DFT (r2SCAN) run on CrCoNiCuH4 in Cm, no. 8 finished: E_form = 0.09 eV atom⁻¹
r²SCAN+rVV10 run on CaSnN2 in Fdd2, no. 43 finished: E_form = -0.64 eV atom⁻¹
DFT (r2SCAN) run on Hf3TiN5 in Cm, no. 8 finished: E_form = -1.84 eV atom⁻¹
DFT (r2SCAN) run on Sm3Ir3O11 in Pn-3, no. 201 finished: E_form = -2.17 eV atom⁻¹
r²SCAN+rVV10 run on FeNbTe2 in P3m1, no. 156 finished: E_form = -0.30 eV atom⁻¹
DFT (r2SCAN) run on n = 2 Ruddlesden–Popper Sr3Ti2O7 finished: E_form = -3.40 eV atom⁻¹
DFT (r2SCAN) run on Ca2Mg7Al3P9 in P6_3, no. 173 finished: E_form = -0.84 eV atom⁻¹
hybrid DFT (HSE06) run on Ca2AsI in Fd-3m finished: E_form = -1.54 eV atom⁻¹
r²SCAN+rVV10 run on AlNb2Ir2Te7 in Pmn2_1, no. 31, NM calculation finished: E_form = -0.46 eV atom⁻¹
r²SCAN+U run on pyrochlore Mn2In2O7 finished: E_form = -1.91 eV atom⁻¹
r²SCAN+rVV10 run on Si14Bi15Se6 in Cm, no. 8, NM calculation finished: E_form = -0.07 eV atom⁻¹
DFT (r2SCAN) run on Sc3Co3Ga2Sn in P-62m, no. 189 finished: E_form = -0.41 eV atom⁻¹
DFT (r2SCAN) run on Li2Nb3O3 in I4/mmm, no. 139 finished: E_form = -1.62 eV atom⁻¹
DFT (r2SCAN) run on Ta2MoC2 in R3m, no. 160 finished: E_form = -0.50 eV atom⁻¹
r²SCAN+rVV10 run on NbNF2 in P21/c finished: E_form = -2.49 eV atom⁻¹
SCAN run on K3ZrSeBrF4 in I4mm, no. 107 finished: E_form = -2.90 eV atom⁻¹